Relaxed structures from a DFT study of the reaction O-GaEt2* + O3 → O-GaEt(OOOEt)* (oxidant's insertion; following O-H* + GaEt3 → O-GaEt2* + C2H6; the grafted Ga is bonded to one O and one OH of the surface) on hydroxylated β-Ga2O3(010), with 5.8 terminal OH and 5.8 bridging OH per nm²

They can include metastable forms and reference structures, such as a clean host or a free molecule. Learned potentials proposed many of the starting structures, and made any amorphous part.

A slab (C4Ga49H41O91, net moment 2 μB), relaxed in r2SCAN+rVV10 with the first 64 atoms held:
185
Lattice="11.595 0 0 -2.9132 11.8541 0 0 0 27.5" pbc="T T F"
H 0.086 2.013 6
H 5.876 2.017 6.003
H 3.481 5.823 6.08
H 9.279 5.826 6.08
H 0.776 6.104 6.14
H 6.575 6.106 6.142
H 3.143 9.469 6.338
H 8.938 9.467 6.337
O 2.661 6.245 6.366
O 8.458 6.245 6.366
O -0.102 5.953 6.536
O 5.697 5.956 6.538
O 2.764 10.25 6.752
O 8.56 10.249 6.75
O -0.211 1.915 6.909
O 5.583 1.913 6.912
H -0.789 7.461 7.334
H 5.008 7.463 7.335
H 4.661 0.448 7.402
H 10.461 0.448 7.402
H -1.98 11.414 7.382
H 3.818 11.414 7.382
H 4.384 3.201 7.571
H 10.173 3.206 7.567
Ga 0.117 4.928 8.009
Ga 5.914 4.929 8.009
Ga 2.827 6.977 7.999
Ga 8.624 6.977 8
O 1.466 0.061 8.066
O 7.262 0.062 8.067
O -1.32 7.886 8.054
O 4.476 7.888 8.054
O 1.3 11.826 8.138
O 7.098 11.827 8.137
O 1.547 3.789 8.156
O 7.344 3.789 8.156
O 4.306 3.982 8.152
O 10.102 3.982 8.155
O 1.374 8.075 8.206
O 7.172 8.075 8.206
Ga 1.709 9.922 8.244
Ga 7.506 9.922 8.244
Ga 1.116 1.959 8.26
Ga 6.912 1.959 8.261
Ga 2.921 4.041 9.534
Ga 8.717 4.042 9.535
Ga 4.236 1.048 9.644
Ga 10.034 1.049 9.644
O 2.686 2.036 9.598
O 8.483 2.036 9.598
O 0.06 5.902 9.586
O 5.857 5.903 9.587
O 2.857 5.961 9.554
O 8.654 5.961 9.554
Ga -0.03 7.827 9.558
Ga 5.768 7.827 9.558
O 0.17 9.834 9.603
O 5.967 9.835 9.604
Ga -1.381 10.825 9.586
Ga 4.416 10.825 9.586
O 2.834 9.941 9.747
O 8.632 9.941 9.747
O 0.026 1.931 9.768
O 5.823 1.93 9.769
O -1.296 7.873 11.047
O 4.514 7.886 11.041
O 1.542 3.849 11.128
O 7.334 3.856 11.131
O 4.142 3.976 11.066
O 9.944 3.99 11.052
Ga -0.029 4.84 11.073
Ga 5.749 4.842 11.077
Ga 2.906 7.011 11.059
Ga 8.694 6.989 11.089
O 1.329 8.011 11.135
O 7.131 8.008 11.141
O 4.277 0.042 11.184
O 10.072 0.047 11.185
Ga 1.332 1.878 11.214
Ga 7.123 1.873 11.22
Ga 1.549 9.988 11.21
Ga 7.352 9.991 11.209
O -1.401 11.817 11.152
O 4.397 11.817 11.156
O 2.775 2.048 12.644
Ga 2.982 4.048 12.609
Ga 8.762 4.054 12.551
O 0.036 5.892 12.586
O 5.831 5.891 12.59
O 2.822 5.97 12.568
O 8.607 5.969 12.626
Ga -0.125 7.806 12.558
Ga 5.695 7.812 12.566
O 0.093 9.787 12.648
O 5.908 9.808 12.642
Ga 4.352 1.063 12.724
Ga 10.142 1.077 12.716
O 0.167 1.923 12.738
O 5.959 1.935 12.738
O 8.563 2.071 12.656
O 2.721 9.938 12.735
O 8.519 9.93 12.737
Ga -1.469 10.809 12.699
Ga 4.333 10.809 12.706
O 10.042 4.013 14.015
O 4.415 7.894 14.003
O 1.622 3.898 14.126
O 4.211 4.02 14.095
Ga 0.062 4.84 14.092
Ga 5.799 4.887 14.123
Ga 2.851 6.973 14.092
O -1.379 7.799 14.074
O 1.289 7.964 14.138
O 4.283 0.024 14.239
O 10.079 0.046 14.241
Ga 1.445 1.895 14.221
O 7.378 3.908 14.182
Ga 8.607 6.937 14.204
O 7.066 7.95 14.176
Ga 1.476 9.97 14.225
Ga 7.247 9.963 14.211
Ga 7.183 1.898 14.261
O -1.417 11.814 14.251
O 4.367 11.836 14.251
Ga 8.904 4.007 15.478
Ga -0.161 7.822 15.477
Ga 5.501 7.874 15.546
O 0.036 2.05 15.613
O 2.777 2.111 15.61
O 8.596 2.162 15.624
O 0.067 5.908 15.621
O 2.875 5.98 15.633
O 5.878 5.974 15.631
O 0.073 9.677 15.588
O 5.858 9.727 15.574
O 5.836 1.953 15.673
Ga 3.084 4.01 15.699
O 8.555 9.903 15.713
Ga 4.221 1.024 15.805
Ga 10.048 1.058 15.784
O 8.675 5.908 15.753
O 2.757 9.928 15.763
Ga -1.374 10.785 15.784
Ga 4.414 10.829 15.804
H 5.672 2.789 16.176
H 0.635 5.478 16.31
H 5.399 5.451 16.33
H 3.37 6.51 16.33
H 8.035 10.337 16.427
H 0.475 2.249 16.452
H 2.214 10.388 16.458
O 4.639 4.029 16.832
H 7.735 8.115 16.789
O 4.342 7.627 16.992
O 9.853 4.245 17.141
O 1.716 4.363 17.089
O -1.013 7.593 17.188
H 3.817 8.409 17.192
O 10.298 0.088 17.292
O 1.516 11.815 17.257
O 4.632 11.557 17.438
Ga 9.342 6.136 17.492
O -1.26 11.421 17.468
H 6.759 0.189 17.717
H 4.351 3.917 17.745
C 7.27 7.842 17.729
H -1.157 8.39 17.713
H 0.648 11.681 17.676
H 6.501 11.769 17.667
H 9.793 3.588 17.84
H 6.707 6.922 17.786
H -2.095 11.803 17.77
O 1.358 3.235 17.955
O 2.357 2.754 18.572
H 6.235 9.48 18.597
C 7.126 8.865 18.787
H 7.975 9.554 18.819
H 7.886 4.133 19.379
C 9.041 5.991 19.428
H 6.9 5.579 19.538
C 7.849 5.127 19.833
H 9.977 5.549 19.79
H 6.992 8.416 19.773
H 8.973 6.988 19.865
H 7.816 4.984 20.915

A slab (C4Ga49H41O91), relaxed in r2SCAN+rVV10 with the first 64 atoms held:
185
Lattice="11.595 0 0 -2.9132 11.8541 0 0 0 27.5" pbc="T T F"
H 0.086 2.013 6
H 5.876 2.017 6.003
H 3.481 5.823 6.08
H 9.279 5.826 6.08
H 0.776 6.104 6.14
H 6.575 6.106 6.142
H 3.143 9.469 6.338
H 8.938 9.467 6.337
O 2.661 6.245 6.366
O 8.458 6.245 6.366
O -0.102 5.953 6.536
O 5.697 5.956 6.538
O 2.764 10.25 6.752
O 8.56 10.249 6.75
O -0.211 1.915 6.909
O 5.583 1.913 6.912
H -0.789 7.461 7.334
H 5.008 7.463 7.335
H 4.661 0.448 7.402
H 10.461 0.448 7.402
H -1.98 11.414 7.382
H 3.818 11.414 7.382
H 4.384 3.201 7.571
H 10.173 3.206 7.567
Ga 0.117 4.928 8.009
Ga 5.914 4.929 8.009
Ga 2.827 6.977 7.999
Ga 8.624 6.977 8
O 1.466 0.061 8.066
O 7.262 0.062 8.067
O -1.32 7.886 8.054
O 4.476 7.888 8.054
O 1.3 11.826 8.138
O 7.098 11.827 8.137
O 1.547 3.789 8.156
O 7.344 3.789 8.156
O 4.306 3.982 8.152
O 10.102 3.982 8.155
O 1.374 8.075 8.206
O 7.172 8.075 8.206
Ga 1.709 9.922 8.244
Ga 7.506 9.922 8.244
Ga 1.116 1.959 8.26
Ga 6.912 1.959 8.261
Ga 2.921 4.041 9.534
Ga 8.717 4.042 9.535
Ga 4.236 1.048 9.644
Ga 10.034 1.049 9.644
O 2.686 2.036 9.598
O 8.483 2.036 9.598
O 0.06 5.902 9.586
O 5.857 5.903 9.587
O 2.857 5.961 9.554
O 8.654 5.961 9.554
Ga -0.03 7.827 9.558
Ga 5.768 7.827 9.558
O 0.17 9.834 9.603
O 5.967 9.835 9.604
Ga -1.381 10.825 9.586
Ga 4.416 10.825 9.586
O 2.834 9.941 9.747
O 8.632 9.941 9.747
O 0.026 1.931 9.768
O 5.823 1.93 9.769
O 4.149 3.974 11.046
O -1.293 7.874 11.044
O 4.507 7.887 11.039
O 1.538 3.849 11.129
O 7.343 3.852 11.135
O 9.943 3.99 11.068
Ga -0.038 4.847 11.078
Ga 5.764 4.833 11.068
Ga 2.904 7.008 11.066
Ga 8.693 6.99 11.087
O 1.331 8.013 11.143
O 7.127 8.007 11.135
O 4.272 0.046 11.187
O 10.079 0.044 11.183
Ga 1.327 1.872 11.212
Ga 7.131 1.876 11.218
Ga 1.551 9.992 11.216
Ga 7.347 9.986 11.205
O -1.405 11.817 11.152
O 4.4 11.817 11.153
O 2.776 2.051 12.647
O 8.579 2.058 12.647
Ga 2.977 4.045 12.556
Ga 8.786 4.053 12.603
O 0.039 5.893 12.594
O 5.834 5.896 12.571
O 2.812 5.96 12.577
O 8.617 5.974 12.622
Ga -0.126 7.815 12.562
Ga 5.681 7.811 12.563
O 5.896 9.802 12.639
Ga 4.361 1.063 12.729
Ga 10.147 1.059 12.723
O 0.161 1.938 12.743
O 5.976 1.915 12.742
O 0.1 9.798 12.653
O 8.512 9.924 12.731
Ga -1.475 10.797 12.693
Ga 4.329 10.814 12.706
O 2.71 9.957 12.751
O 4.276 3.988 14
O -1.399 7.869 14.042
O 4.378 7.862 14
O 1.628 3.902 14.144
O 10.024 4.019 14.099
Ga 0.038 4.843 14.103
Ga 5.861 4.88 14.089
Ga 2.808 6.949 14.119
O 10.101 0.024 14.243
Ga 1.432 1.892 14.212
Ga 7.244 1.892 14.243
O 7.406 3.893 14.151
Ga 8.609 6.962 14.185
O 7.039 7.946 14.157
O 1.275 7.976 14.162
Ga 7.238 9.948 14.208
Ga 1.468 9.983 14.245
O -1.408 11.816 14.235
O 4.283 0.051 14.268
O 4.381 11.829 14.253
Ga 3.181 3.999 15.51
Ga -0.228 7.839 15.487
Ga 5.474 7.858 15.529
O 8.66 2.136 15.582
O 2.773 2.155 15.625
Ga 8.836 4.027 15.629
O 2.842 5.888 15.649
O 0.164 5.969 15.576
O 5.847 5.956 15.599
O 0.061 9.691 15.621
O 5.84 9.703 15.573
O 0.111 1.999 15.699
O 5.879 1.959 15.667
O 8.685 5.974 15.719
O 8.551 9.878 15.717
Ga 10.084 1.042 15.796
Ga 4.24 1.073 15.822
O 2.751 9.953 15.787
Ga -1.397 10.791 15.773
Ga 4.423 10.838 15.813
H 5.922 2.721 16.271
H 5.456 5.431 16.339
H -0.204 5.459 16.336
H 3.381 6.412 16.325
H 8.016 10.324 16.417
H 0.672 1.777 16.46
H 2.213 10.412 16.482
H 7.631 8.053 16.77
O 4.449 4.039 16.889
O 10.247 4.498 17.035
O 4.285 7.59 16.952
H 3.729 8.362 17.106
O 7.546 4.213 17.173
O -1.114 7.576 17.169
O 4.394 0.015 17.279
O 10.318 0.004 17.268
O 4.679 11.55 17.446
O -1.361 11.665 17.361
Ga 9.162 6.122 17.528
H 6.9 0.31 17.712
H 10.195 3.84 17.744
C 7.238 7.774 17.741
H -2.264 11.746 17.709
H 0.605 11.739 17.677
H 6.519 11.738 17.663
H 4.134 4.037 17.795
H 6.63 6.882 17.822
H -1.134 8.33 17.767
O 7.534 3.13 18.15
O 8.685 2.69 18.484
H 6.237 9.404 18.656
H 7.985 9.52 18.746
C 7.154 8.812 18.791
C 9.018 5.987 19.493
H 9.315 4.957 19.712
H 7.973 6.078 19.788
H 7.107 8.381 19.793
H -0.642 6.875 19.955
H 9.611 8.015 20.041
C -1.692 6.98 20.236
H 9.84 6.832 21.318

A slab (C4Ga49H41O91), relaxed in r2SCAN+rVV10 with the first 64 atoms held:
185
Lattice="11.595 0 0 -2.9132 11.8541 0 0 0 27.5" pbc="T T F"
H 0.086 2.013 6
H 5.876 2.017 6.003
H 3.481 5.823 6.08
H 9.279 5.826 6.08
H 0.776 6.104 6.14
H 6.575 6.106 6.142
H 3.143 9.469 6.338
H 8.938 9.467 6.337
O 2.661 6.245 6.366
O 8.458 6.245 6.366
O -0.102 5.953 6.536
O 5.697 5.956 6.538
O 2.764 10.25 6.752
O 8.56 10.249 6.75
O -0.211 1.915 6.909
O 5.583 1.913 6.912
H -0.789 7.461 7.334
H 5.008 7.463 7.335
H 4.661 0.448 7.402
H 10.461 0.448 7.402
H -1.98 11.414 7.382
H 3.818 11.414 7.382
H 4.384 3.201 7.571
H 10.173 3.206 7.567
Ga 0.117 4.928 8.009
Ga 5.914 4.929 8.009
Ga 2.827 6.977 7.999
Ga 8.624 6.977 8
O 1.466 0.061 8.066
O 7.262 0.062 8.067
O -1.32 7.886 8.054
O 4.476 7.888 8.054
O 1.3 11.826 8.138
O 7.098 11.827 8.137
O 1.547 3.789 8.156
O 7.344 3.789 8.156
O 4.306 3.982 8.152
O 10.102 3.982 8.155
O 1.374 8.075 8.206
O 7.172 8.075 8.206
Ga 1.709 9.922 8.244
Ga 7.506 9.922 8.244
Ga 1.116 1.959 8.26
Ga 6.912 1.959 8.261
Ga 2.921 4.041 9.534
Ga 8.717 4.042 9.535
Ga 4.236 1.048 9.644
Ga 10.034 1.049 9.644
O 2.686 2.036 9.598
O 8.483 2.036 9.598
O 0.06 5.902 9.586
O 5.857 5.903 9.587
O 2.857 5.961 9.554
O 8.654 5.961 9.554
Ga -0.03 7.827 9.558
Ga 5.768 7.827 9.558
O 0.17 9.834 9.603
O 5.967 9.835 9.604
Ga -1.381 10.825 9.586
Ga 4.416 10.825 9.586
O 2.834 9.941 9.747
O 8.632 9.941 9.747
O 0.026 1.931 9.768
O 5.823 1.93 9.769
O 4.149 3.976 11.046
O -1.293 7.874 11.045
O 4.508 7.887 11.039
O 1.538 3.849 11.128
O 7.344 3.852 11.135
O 9.943 3.99 11.069
Ga -0.037 4.848 11.078
Ga 5.764 4.835 11.07
Ga 2.903 7.009 11.065
Ga 8.695 6.989 11.087
O 1.331 8.013 11.143
O 7.128 8.006 11.136
O 4.272 0.045 11.186
O 10.078 0.044 11.182
Ga 1.327 1.873 11.212
Ga 7.131 1.876 11.218
Ga 1.551 9.992 11.216
Ga 7.348 9.985 11.205
O -1.406 11.817 11.152
O 4.4 11.816 11.153
O 2.775 2.052 12.646
Ga 2.976 4.048 12.556
Ga 8.787 4.053 12.603
O 0.035 5.893 12.595
O 5.836 5.894 12.575
O 2.809 5.963 12.576
O 8.619 5.974 12.623
Ga -0.126 7.816 12.564
Ga 5.682 7.809 12.563
O 5.896 9.801 12.639
Ga 4.361 1.064 12.726
Ga 10.148 1.06 12.72
O 0.161 1.939 12.742
O 5.976 1.915 12.74
O 8.578 2.059 12.65
O 0.1 9.799 12.652
O 8.511 9.926 12.732
Ga -1.475 10.798 12.693
Ga 4.328 10.812 12.706
O 2.71 9.956 12.752
O 4.27 3.993 13.999
O -1.4 7.877 14.04
O 4.378 7.864 13.997
O 1.624 3.9 14.144
O 10.023 4.011 14.102
Ga 0.035 4.843 14.104
Ga 5.854 4.881 14.097
Ga 2.806 6.953 14.117
O 10.101 0.025 14.24
Ga 1.433 1.896 14.212
Ga 7.243 1.891 14.241
O 7.403 3.894 14.152
Ga 8.612 6.966 14.183
O 7.04 7.945 14.159
O 1.273 7.978 14.164
Ga 7.235 9.947 14.208
Ga 1.466 9.981 14.247
O -1.411 11.819 14.234
O 4.28 0.049 14.261
O 4.385 11.829 14.252
Ga 3.178 3.999 15.514
Ga -0.236 7.838 15.494
Ga 5.467 7.859 15.528
O 8.656 2.139 15.598
O 2.776 2.155 15.628
Ga 8.819 4.032 15.621
O 2.84 5.889 15.641
O 0.159 5.967 15.577
O 5.855 5.959 15.608
O 0.057 9.693 15.623
O 5.839 9.705 15.575
O 0.118 1.999 15.71
O 5.874 1.956 15.652
O 8.716 5.974 15.714
O 8.549 9.875 15.719
Ga 10.089 1.045 15.786
Ga 4.24 1.066 15.814
O 2.75 9.963 15.791
Ga -1.4 10.792 15.772
Ga 4.422 10.843 15.817
H 5.939 2.69 16.291
H -0.243 5.467 16.328
H 3.37 6.4 16.327
H 5.457 5.441 16.351
H 8.014 10.317 16.42
H 0.686 1.722 16.451
H 2.21 10.42 16.487
H 7.598 8.002 16.762
O 4.442 4.098 16.878
O 4.291 7.597 16.956
O 10.236 4.493 17.053
H 3.739 8.37 17.12
O 7.56 4.256 17.18
O -1.125 7.571 17.167
O 4.377 0.014 17.276
O 10.31 0.029 17.276
O -1.384 11.695 17.345
O 4.704 11.553 17.447
Ga 9.117 6.109 17.546
H 6.496 11.725 17.63
H 6.992 0.385 17.71
H -2.286 11.742 17.701
H 0.585 11.746 17.67
H 4.255 3.78 17.764
H 10.405 3.856 17.754
C 7.252 7.734 17.756
H -1.143 8.328 17.76
H 6.604 6.873 17.865
O 7.818 3.152 18.135
O 6.763 2.523 18.428
H 6.363 9.441 18.64
H 8.115 9.445 18.727
C 7.24 8.793 18.788
C 9.153 6.139 19.527
H 10.075 5.597 19.77
H 9.327 7.183 19.8
H 7.168 8.386 19.797
H 7.023 6.018 19.983
H 7.872 4.493 20.141
C 7.968 5.566 20.289
H 8.078 5.741 21.363

A slab (C4Ga49H41O91, net moment 2 μB), relaxed in r2SCAN+rVV10 with the first 64 atoms held:
185
Lattice="11.595 0 0 -2.9132 11.8541 0 0 0 27.5" pbc="T T F"
H 0.086 2.013 6
H 5.876 2.017 6.003
H 3.481 5.823 6.08
H 9.279 5.826 6.08
H 0.776 6.104 6.14
H 6.575 6.106 6.142
H 3.143 9.469 6.338
H 8.938 9.467 6.337
O 2.661 6.245 6.366
O 8.458 6.245 6.366
O -0.102 5.953 6.536
O 5.697 5.956 6.538
O 2.764 10.25 6.752
O 8.56 10.249 6.75
O -0.211 1.915 6.909
O 5.583 1.913 6.912
H -0.789 7.461 7.334
H 5.008 7.463 7.335
H 4.661 0.448 7.402
H 10.461 0.448 7.402
H -1.98 11.414 7.382
H 3.818 11.414 7.382
H 4.384 3.201 7.571
H 10.173 3.206 7.567
Ga 0.117 4.928 8.009
Ga 5.914 4.929 8.009
Ga 2.827 6.977 7.999
Ga 8.624 6.977 8
O 1.466 0.061 8.066
O 7.262 0.062 8.067
O -1.32 7.886 8.054
O 4.476 7.888 8.054
O 1.3 11.826 8.138
O 7.098 11.827 8.137
O 1.547 3.789 8.156
O 7.344 3.789 8.156
O 4.306 3.982 8.152
O 10.102 3.982 8.155
O 1.374 8.075 8.206
O 7.172 8.075 8.206
Ga 1.709 9.922 8.244
Ga 7.506 9.922 8.244
Ga 1.116 1.959 8.26
Ga 6.912 1.959 8.261
Ga 2.921 4.041 9.534
Ga 8.717 4.042 9.535
Ga 4.236 1.048 9.644
Ga 10.034 1.049 9.644
O 2.686 2.036 9.598
O 8.483 2.036 9.598
O 0.06 5.902 9.586
O 5.857 5.903 9.587
O 2.857 5.961 9.554
O 8.654 5.961 9.554
Ga -0.03 7.827 9.558
Ga 5.768 7.827 9.558
O 0.17 9.834 9.603
O 5.967 9.835 9.604
Ga -1.381 10.825 9.586
Ga 4.416 10.825 9.586
O 2.834 9.941 9.747
O 8.632 9.941 9.747
O 0.026 1.931 9.768
O 5.823 1.93 9.769
O 4.156 3.97 11.04
O 9.949 3.991 11.049
O 4.51 7.883 11.038
O 1.543 3.849 11.122
O 7.342 3.855 11.131
Ga -0.029 4.849 11.073
Ga 5.76 4.839 11.068
Ga 2.898 7.013 11.065
Ga 8.701 6.989 11.096
O -1.286 7.867 11.073
O 1.328 8.012 11.144
O 7.133 8.008 11.141
O 4.269 0.038 11.181
O 10.076 0.043 11.183
Ga 1.331 1.87 11.209
Ga 7.127 1.868 11.217
Ga 1.547 9.979 11.215
Ga 7.351 9.986 11.209
O -1.409 11.815 11.152
O 4.402 11.813 11.157
Ga 2.988 4.042 12.547
O 2.777 2.051 12.637
Ga 8.777 4.056 12.552
O 0.052 5.892 12.586
O 5.856 5.903 12.568
O 2.826 5.955 12.573
O 8.632 5.978 12.643
Ga -0.141 7.81 12.631
Ga 5.686 7.816 12.56
O 5.893 9.804 12.648
Ga 4.353 1.056 12.721
Ga 10.143 1.07 12.714
O 0.159 1.939 12.731
O 5.967 1.913 12.732
O 8.57 2.066 12.65
O 0.087 9.791 12.654
O 8.508 9.924 12.746
O 2.703 9.955 12.749
Ga -1.478 10.802 12.698
Ga 4.318 10.815 12.714
O 4.302 3.987 13.986
O 10.08 3.971 14.005
O 4.382 7.852 13.989
O 1.645 3.888 14.123
O 7.404 3.888 14.149
Ga 0.077 4.85 14.084
Ga 5.869 4.909 14.095
Ga 2.804 6.952 14.115
O 4.268 0.04 14.25
O 10.068 0.048 14.242
Ga 1.419 1.891 14.21
Ga 7.203 1.897 14.247
Ga 8.638 6.974 14.218
O -1.341 7.806 14.171
O 7.052 7.947 14.187
O 1.268 7.955 14.157
Ga 1.432 9.967 14.235
Ga 7.224 9.96 14.217
O -1.432 11.828 14.229
O 4.377 11.843 14.26
Ga 3.195 3.979 15.485
Ga 8.941 4.018 15.465
Ga 5.447 7.869 15.525
O 2.778 2.151 15.613
O 8.612 2.187 15.644
O 2.844 5.849 15.619
O 0.09 5.874 15.609
O 5.85 5.957 15.63
O 0.028 9.731 15.59
O 5.818 9.713 15.572
O 0.097 2.004 15.716
O 5.835 1.956 15.655
O 8.556 5.864 15.712
Ga -0.099 7.823 15.69
O 2.751 9.935 15.728
O 8.505 9.934 15.737
Ga 4.213 1.024 15.815
Ga 10.059 1.067 15.786
Ga -1.423 10.798 15.778
Ga 4.394 10.837 15.818
H 5.759 2.747 16.222
H 5.343 5.466 16.321
H 3.323 6.383 16.329
H 0.66 1.629 16.428
H -0.261 5.372 16.367
H 7.964 10.375 16.433
H 2.212 10.288 16.471
H 7.551 8.148 16.807
O 4.498 4.029 16.863
O 4.298 7.543 16.954
O 10 4.381 17.057
O 1.303 7.721 17.126
H 3.65 8.239 17.117
O -1.415 7.589 17.157
O 1.477 0.014 17.253
O 4.424 0.031 17.306
O 10.194 0.063 17.29
O 4.569 11.576 17.45
Ga 8.996 6.198 17.506
H 6.375 11.793 17.638
H 6.653 0.117 17.749
H 10.123 3.688 17.713
H 0.656 11.698 17.722
H -2.265 11.75 17.739
H 4.174 3.954 17.764
C 7.28 7.909 17.832
H -0.959 8.049 17.904
H 6.447 7.24 18.007
O 1.341 8.775 18.056
H 7.58 3.618 18.323
H 6.377 4.887 18.529
O 0.202 9.061 18.615
H 8.591 9.383 18.676
H 6.872 9.725 18.846
C 7.619 8.919 18.86
C 7.259 4.429 18.984
C 8.364 5.456 19.222
H 9.241 4.992 19.685
H 6.94 3.966 19.921
H 8.026 6.248 19.888
H 7.61 8.502 19.869
